First-principles data

[r²SCAN] tetragonal SrAl2HfO6 (No. 123) (remark: doubtful): harmonic average of the effective mass of holes over crystal directions = 0.860 m0
[GGA-PBE] rhombohedral InAlO3 (No. 155), (10-10)-plane biaxial strain: -2.4% (remark: doubtful): harmonic average of the effective mass of holes over crystal directions = 1.590 m0
[r²SCAN] monoclinic Na3BN2 (No. 14): harmonic average of the effective mass of holes over crystal directions = 3.261 m0
[LDA] tetragonal HfZrGe2O8 (No. 119): harmonic average of the effective mass of holes over crystal directions = 2.268 m0
[GGA-PBE] trigonal InAl5Sb6 (No. 157): harmonic average of the effective mass of holes over crystal directions = 0.160 m0
[GGA-PBEsol] tetragonal HfGeO4 (No. 88), under biaxial strain of +3% in the (001) plane, other dimensions fixed (remark: doubtful): harmonic average of the effective mass of holes over crystal directions = 0.858 m0, total energy per atom referenced to zero strain = 31.68 meV atom⁻¹
[r²SCAN] monoclinic ScGa2In3N6 (No. 12), +2% strain applied along the [001] axis: harmonic average of the effective mass of holes over crystal directions = 0.619 m0, total energy per atom referenced to zero strain = 4.208 meV atom⁻¹, stress along the uniaxial loading direction (positive for tension) = 5.935 GPa
[r²SCAN] orthorhombic Zn5Se3Te2 (No. 44), +2% [001] uniaxial strain, lateral dimensions fixed: harmonic average of the effective mass of holes over crystal directions = 0.394 m0, total energy per atom referenced to zero strain = 2.266 meV atom⁻¹, stress along the uniaxial loading direction (positive for tension) = 1.568 GPa
[PBEsol+D3] rhombohedral LiGaS2 (No. 160): harmonic average of the effective mass of holes over crystal directions = 0.570 m0
[GGA-PBEsol] tetragonal BaSrHf2O6 (No. 121) (remark: doubtful): harmonic average of the effective mass of holes over crystal directions = 2.308 m0
[LDA] hexagonal Ga4Se3S (No. 187): harmonic average of the effective mass of holes over crystal directions = 0.204 m0
[LAK] tetragonal PbCaHf2O6 (No. 123), at 3 GPa (remark: doubtful): harmonic average of the effective mass of holes over crystal directions = 0.572 m0
[PBEsol+U] TaSbO5 (Amm2) (remark: doubtful): harmonic average of the effective mass of holes over crystal directions = 2.157 m0
[GGA-PBEsol] rhombohedral InGa3P4 (No. 160): harmonic average of the effective mass of holes over crystal directions = 0.223 m0
[GGA-PBEsol] ZnO (F-43m), +5.4% shear strain between [001] and [110]: harmonic average of the effective mass of holes over crystal directions = 0.353 m0, total energy per atom referenced to zero strain = 6.885 meV atom⁻¹, shear stress = 3.469 GPa; vs lab value: unstrained ZnO (wurtzite, P63mc): hole mass = 0.59 m_e (single value)
[r²SCAN] monoclinic Zn2As2O7 (No. 12), under biaxial strain of +2% in the (010) plane, other dimensions fixed: harmonic average of the effective mass of holes over crystal directions = 1.574 m0, total energy per atom referenced to zero strain = 7.784 meV atom⁻¹, mean in-plane stress (negative in compression) = 5.285 GPa
[LDA] monoclinic Al4PAs3 (No. 9): harmonic average of the effective mass of holes over crystal directions = 0.240 m0
[GGA-PBE] tetragonal BiAlO3 (No. 140): harmonic average of the effective mass of holes over crystal directions = 1.506 m0
[GGA-PBEsol] tetragonal GeHfO2S (No. 123) (remark: doubtful): harmonic average of the effective mass of holes over crystal directions = 1.808 m0
[GGA-PBEsol] trigonal Cu2AlGaO4 (No. 164) (remark: doubtful): harmonic average of the effective mass of holes over crystal directions = 3.896 m0
[GGA-PBEsol] β-Y2Si2O7, (001)-plane biaxial strain: +1.5% (remark: doubtful): harmonic average of the effective mass of holes over crystal directions = 2.317 m0
[GGA-PBE] rhombohedral Al7As4Sb3 (No. 160), (0001)-plane biaxial strain: -1.5%: harmonic average of the effective mass of holes over crystal directions = 0.257 m0, total energy per atom referenced to zero strain = 4.912 meV atom⁻¹, mean in-plane stress (negative in compression) = -2.005 GPa
[PW91] cubic NaBr (No. 221), lattice fixed to that of NaCl: harmonic average of the effective mass of holes over crystal directions = 0.796 m0
[GGA-PBE] monoclinic GaAlO3, (010)-plane biaxial strain: +1.2%: harmonic average of the effective mass of holes over crystal directions = 4.553 m0, total energy per atom referenced to zero strain = 3.316 meV atom⁻¹, mean in-plane stress (negative in compression) = 4.571 GPa
[LDA] tetragonal Ca2BiTaO6 (No. 87), lattice fixed to that of Pb2BiTaO6: harmonic average of the effective mass of holes over crystal directions = 0.498 m0
[GGA-PBEsol] Sn3S4Se2, two-dimensional crystal, strained +1.5% along both in-plane axes: harmonic average of the effective mass of holes over crystal directions = 0.464 m0
[optB88-vdW] orthorhombic GaAl2BN4 (No. 25), at 8 GPa: harmonic average of the effective mass of holes over crystal directions = 1.095 m0
[r²SCAN] tetragonal PbVO3 (No. 99), (001)-plane biaxial strain: +2.25% (remark: doubtful): harmonic average of the effective mass of holes over crystal directions = 7.808 m0
[r²SCAN] Cd4Zn2S3Se3 (P3m1): harmonic average of the effective mass of holes over crystal directions = 0.379 m0
[PBE+D3(BJ)] orthorhombic InGaAlAs3 (No. 43): harmonic average of the effective mass of holes over crystal directions = 0.117 m0
[GGA-PBEsol] O3-NaRhO2 (No. 166) (remark: doubtful): harmonic average of the effective mass of holes over crystal directions = 5.433 m0
[GGA-PBE] cubic K3MoI6 (No. 225): harmonic average of the effective mass of holes over crystal directions = 2.178 m0, largest single-site spin moment (m_max) = 2.255 Bohr magnetons